First-principles data

r2SCAN+D3(BJ)-ATM gives a GeSiO4(010) slab (space group P21/c) (8.7 Å film) a surface formation energy of 1.41 J/m².